Computed values

Within r2SCAN+SOC, Ag2GeSiTe4 (No. 42) (remark: The undoped crystal's own electrons and holes change the coefficient by 10 μV/K or more up to 10¹⁸ per cm³ at 300 K, up to 10¹⁹ at 600 K and up to 10²⁰ at 900 K, and the second set's often at heavier doping and lower temperature too. Those values, of which some even have their sign reversed, hang on the gap, and on giving electrons and holes the same relaxation time. r2SCAN usually makes a gap too narrow. HSE06 gives these bands a gap of 0.41 eV) is found to have an intrinsic charge-carrier density (n_i, 300 K) of 7.4e+17 per cm³, an intrinsic charge-carrier density (n_i, 600 K) of 6.2e+18 per cm³ and an intrinsic charge-carrier density (n_i, 900 K) of 2e+19 per cm³.
Within r2SCAN, Ni20Mg3P6 (No. 225) is found to have a mean linear thermal expansivity at 1000 K of 12.9 ×10⁻⁶ K⁻¹ and a mean linear thermal expansivity at 1300 K of 13.1 ×10⁻⁶ K⁻¹.
Positive charge carriers (holes) in Cu2SiSe3 (No. 36) was studied in HSE06+SOC, where its maximum power factor per unit relaxation time (PF/τ) at room temperature equals 12 ×10¹⁰ W/(m K² s), its maximum power factor per unit relaxation time (PF/τ) at 600 K equals 30 ×10¹⁰ W/(m K² s) and its maximum power factor per unit relaxation time (PF/τ) at 900 K equals 48 ×10¹⁰ W/(m K² s).
Within r2SCAN+U and HSE06, SrMn3(P2O7)2 (P21/c) is found to have an electronic dielectric constant of 2.78, a lattice contribution to the permittivity ε_latt of 5.08, a RI of 1.67, a birefringence magnitude of 0.022, an optical reflectivity at photon energies below E_g of 0.062 and an optical polarizability of 24.0 Å³ per formula unit.
Within r2SCAN, GdCsP4O12 (No. 14) (at 600 kelvin) is found to have a κ_L,a of 0.78 W m⁻¹ K⁻¹, a b-axis lattice thermal conductivity of 0.87 W m⁻¹ K⁻¹ and a κ_lat (c axis) of 1.1 W m⁻¹ K⁻¹.
Gd2Cl3 (No. 12) was studied in r2SCAN+rVV10 and HSE06, where its electronic dielectric constant equals 6.43, its lattice contribution to the permittivity ε_latt equals 3.28, its RI equals 2.54, its birefringence magnitude equals 0.628, its optical reflectivity at photon energies below E_g equals 0.189 and its optical polarizability equals 20.4 Å³ per formula unit.
Within r2SCAN, AuYSe2 (No. 113) (remark: has imaginary modes; without LO-TO splitting) is found to have a highest optical phonon frequency at Γ of 199 cm-1.
AlCsSiO4 (No. 33) was studied in r2SCAN (remark: signs depend on the cell's orientation), where its SHG coefficient d32 equals -0.29 pm/V, its SHG coefficient d33 equals 0.24 pm/V and its SHG coefficient d31 equals -0.01 pm/V.